K2LaBiS4 (No. 10) by r2SCAN+rVV10 → electron band mass 0.48 mₑ
TlCuAlF6 (No. 5) by r²SCAN → electron band mass 22.00 mₑ
usovite (Ba2CaMgAl2F14) by r²SCAN → electron band mass 0.53 mₑ
Ca3GdSb3 (No. 9) by r2SCAN+rVV10 → electron band mass 1.10 mₑ
CoAlPaO6 (No. 149) by r2SCAN+U → electron band mass 14.00 mₑ
YCoTeO6 (P-31c) by r2SCAN+U → electron band mass 5.90 mₑ
K2AgF3 (No. 71) by r²SCAN → electron band mass 0.60 mₑ
Rb2ZrW3O12 (No. 5) by r²SCAN → electron band mass 3.40 mₑ
AcOBr (P4/nmm) by r²SCAN → electron band mass 0.51 mₑ
Mg2HgTe3 (No. 9) by r2SCAN+rVV10 → electron band mass 0.18 mₑ
SrMg2I6 (C2/m) by r2SCAN+rVV10 → electron band mass 0.63 mₑ
KPbDyBr6 (No. 163) by r2SCAN+rVV10 → electron band mass 3.10 mₑ